First-principles data

rock-salt HfC [Fm-3m, #225]; r2SCAN; bulk modulus K 253 GPa; vs lab value: bulk modulus 242 GPa (B1 NaCl, 298 K)
L12 ZrRh3 [Pm-3m]; RPBE; bulk modulus K 198 GPa